Simulation summary

crystal; case; theory; remark; result
Si-Si oxidation step for Si in HF/H2O2/H2O solution (cluster model: SiH2F-SiH3); 3 further explicit waters, etchant at 1 mol/L, its parts already together, one-step oxidation; DLPNO-CCSD(T)/CBS//B3LYP-D4 plus ωB97M-V/SMD solvation; this method missed its lab check; "Gibbs free energy of activation ΔG‡ at 25 °C for the greatest climb from the reactants or any previously reached minimum 82.1 kJ/mol; per-bond log10 TST rate (rate in s⁻¹) for 1 M preassociated etchant at T = 25 °C -1.6"
breaking of the zinc–oxygen bond by aqueous HF2⁻ in the Zn(OH)(H2O)2–OZn(OH)(H2O)2 cluster model of indium, gallium, zinc or tin oxide (for example IGZO or ITO); 3 further explicit waters, etchant at 1 mol/L, a path on which the metal first binds the new group; LC-ωPBE-D3(BJ)/SMD//B3LYP-D4; "this method missed its lab check; the metal has fewer neighbors than in many solids, so may react far more easily than its film; the metal may hold too few waters; ωB97M-V's barriers on metals are below measured ones; forms with a further bridge, which can be much lower, were left out"; Gibbs free energy of activation ΔG‡ at 25 °C for the greatest climb from the reactants or any previously reached minimum 48.4 kJ/mol
Si-N bond breaking at SiF2-NH of the SiF2NH(SiH2NH)3 ring, a model cluster for silicon nitride, by HF in the presence of H3O⁺ in water; 3 further explicit waters, etchant at 1 mol/L, its parts already together, associative path; LC-ωPBE-D3(BJ)/SMD//B3LYP-D4; "this method missed its lab check; another path, with a much lower barrier, may be taken instead; ωB97M-V's Si-N barriers are far below those from measured etch rates"; "Gibbs free energy of activation ΔG‡ at 25 °C for the greatest climb from the reactants or any previously reached minimum 33.6 kJ/mol; per-bond log10 TST rate (rate in s⁻¹) for 1 M preassociated etchant at T = 25 °C 6.9"
the aqueous oxidation of the Si-Si bond of SiHF2-SiH3 (a cluster model of silicon) by H2O2 with HCl; 3 further explicit waters, etchant at 1 mol/L, its parts already together, an alternative to the lowest path found, one-step oxidation; r²SCAN-D4/SMD//B3LYP-D4; this method missed its lab check; Gibbs free energy of activation ΔG‡ at 25 °C for the greatest climb from the reactants or any previously reached minimum 39.5 kJ/mol